α-Al2O3 (space group R-3c), Ge on Al's site next to a vacancy of Al, charge 0, spin 1, about C1 symmetry, nucleus: Al with 6 O at 1.82 to 1.99 Å, 1.94 Å from the atom with the most spin; PBEsol on HSE06 geometries (remark: the ground state is unsure; the isotropic part lacks core polarization); isotropic ²⁷Al hyperfine coupling a -8.82 MHz; axial ²⁷Al hyperfine coupling b (A∥ = a + 2b) 0.41 MHz
wurtzite aluminium nitride, O-vacancy pair (O_N–V_Al), charge +1, spin 3/2, about Cs symmetry, nucleus: Al with 4 N at 1.88 to 1.90 Å, 1.9 Å from the atom with the most spin, mean of 2 alike; PBEsol on HSE06 geometries (remark: a state with opposed spins is lower; the ground state is unsure; the isotropic part lacks core polarization); isotropic ²⁷Al hyperfine coupling a -7.94 MHz; axial ²⁷Al hyperfine coupling b (A∥ = a + 2b) 0.40 MHz